DFT results

Compound, Space group, Case, Theory, Result
LiMnP2, P21/c, -, GGA-PBE, lattice constant a 6.083 Å; lattice constant b 4.073 Å; lattice constant c 9.811 Å; β of the conventional cell 118.1 °
Ta3NbO10, Pm, -, LAK, calculated band gap 2.65 eV
CrMo2N4V, P-3m1, -2.4% (0001) biaxial strain, SevenNet-0 (machine-learned potential), volume 9.0 Å³ per atom
GeN8Si4Ti, I-4, -, GGA-PBE, density 3.847 g/cm³; mean distance to the nearest neighbour 1.779 Å; lattice constant a 6.674 Å; lattice constant c 6.685 Å; mean distance from the Ti site to its 4 nearest neighbours 1.913 Å
FeMnNiPt, Pmm2, -, MACE-MPA-0 (machine-learned potential), shear modulus (Hill average) 78.10 GPa; Young's modulus (Hill average) 203.7 GPa
Cu2In, Amm2, -, PET-OMat-S (machine-learned potential), volume 15.6 Å³ per atom
HfSe8Zr3, P-3m1, "(0001) plane strained biaxially by +1.5%, remaining dimensions unchanged", PBE+D3(BJ), "energy relative to the unstrained cell 4.494 meV/atom; mean in-plane stress, positive in tension 1.964 GPa"
GaIn3P4, Amm2, -1.5% (001) biaxial strain, GLLB-SC, mean electron mass 0.11 electron masses